First-principles data

Crystal & Space group & Case & Theory & Remark & Result & experiment \\
\hline
Ga4C3 & R-3m & -0.8% biaxial strain in the (0001) plane & HSE06 hybrid DFT & - & calculated E$_{g}$ (direct) 2.201 eV; E(ε) − E(0) 2.136 meV/atom; mean in-plane stress (negative in compression) -3.524 GPa & - \\
AlSb & - & +0.75% shear deformation between [110] and [001] & DFT (PBEsol) & - & calculated E$_{g}$ (direct) 1.468 eV & unstrained AlSb (F-43m): smallest direct gap = 2.15 eV \\
Cd8Se3Te5 & P3m1 & - & HSE06 hybrid DFT & - & calculated E$_{g}$ (direct) 1.096 eV & - \\
MgAl$_{2}$Te$_{4}$ & R$\bar{3}$m & - & DD-RSH-CAM & - & calculated E$_{g}$ (direct) 1.538 eV & - \\
PbCdSn$_{2}$Se$_{4}$ & C2/m & - & DFT (PBEsol) & - & calculated E$_{g}$ (direct) 0.367 eV & - \\
N$_{3}$Cl & Cmc2$_{1}$ & under 8 GPa pressure & QSGW & - & calculated E$_{g}$ (direct) 5.552 eV & - \\
CsNaPdH$_{2}$ & I4mm & - & HSE12s & - & calculated E$_{g}$ (direct) 1.601 eV & - \\
Sn$_{2}$AlNbO$_{6}$ & Pmm2 & same cell size and shape as Pb$_{2}$AlNbO$_{6}$ & r2SCAN meta-GGA & - & calculated E$_{g}$ (direct) 1.548 eV & - \\
Ba$_{2}$LaTaO$_{6}$ & R$\bar{3}$ & under biaxial strain of -2.4% in the (10$\bar{1}$0) plane & TASK & - & calculated E$_{g}$ (direct) 5.034 eV & - \\
NaBrF$_{2}$ & P6$_{3}$/mmc & under 12 GPa pressure & DD-RSH-CAM & - & calculated E$_{g}$ (direct) 4.772 eV & - \\
Ge3Si5 & I-42m & - & DFT-LDA & - & calculated E$_{g}$ (direct) 0.524 eV & - \\
SrCa3S4 & P4/mmm & -0.75% uniaxial strain along [110] & r2SCAN+D3(BJ) & - & calculated E$_{g}$ (direct) 2.767 eV & - \\
CsK$_{2}$Sb & Fm$\bar{3}$m & under biaxial strain of -2% in the (001) plane & HSE06 hybrid DFT & - & calculated E$_{g}$ (direct) 1.651 eV & CsK2Sb (cubic, Fm-3m): band gap = 1.0 eV (p-type photocathode) \\
LuYO$_{3}$ & P2$_{1}$/m & - & HSE06 hybrid DFT & - & calculated E$_{g}$ (direct) 3.733 eV & - \\
YAgSe$_{2}$ & C2/m & - & HSE12 & - & calculated E$_{g}$ (direct) 2.963 eV & - \\
ordered Sn$_{0.6}$Ge$_{0.4}$S$_{2}$ & P$\bar{3}$m1 & - & rVV10 & - & calculated E$_{g}$ (direct) 0.731 eV & - \\
YAl3Si2O10 & Pnn2 & - & HSE06 hybrid DFT & - & calculated E$_{g}$ (direct) 6.467 eV & - \\
AgInAt4 & I-4 & +1.6% biaxial strain in the (001) plane, other dimensions held & HSE06 hybrid DFT & - & calculated E$_{g}$ (direct) 2.229 eV & - \\
Cu$_{2}$ZnCl$_{4}$ & I$\bar{4}$2m & - & DD-PBE0 & - & calculated E$_{g}$ (direct) 4.166 eV & - \\
ordered Cd$_{0.5}$Zn$_{0.5}$S & P3m1 & - & DD-PBE0 & - & calculated E$_{g}$ (direct) 2.512 eV & - \\
AgZn$_{2}$InSe$_{4}$ & I$\bar{4}$2m & under biaxial strain of -3% in the (001) plane & r2SCAN meta-GGA & - & calculated E$_{g}$ (direct) 0.886 eV & - \\
ordered In$_{0.5}$Ga$_{0.5}$S$_{0.75}$Se$_{0.25}$ & R3m & - & r2SCAN0 & - & calculated E$_{g}$ (direct) 2.571 eV & - \\
ordered GeS$_{0.2}$Se$_{0.2}$Te$_{0.6}$ & Cm & under biaxial strain of +1% in the (001) plane & HISS+SOC & - & calculated E$_{g}$ (direct) 1.263 eV; E(ε) − E(0) 0.858 meV/atom; mean in-plane stress (negative in compression) 0.526 GPa & - \\
ordered GaAs$_{0.5}$Sb$_{0.5}$ & Cm & -1.5% [100] uniaxial strain & DFT (PBEsol) & doubtful: the gap is so narrow that the bands may be crossed or inverted & calculated E$_{g}$ (direct) 0.102 eV & unstrained GaAs0.5Sb0.5 (alloy, F-43m): band gap = 0.81 eV \\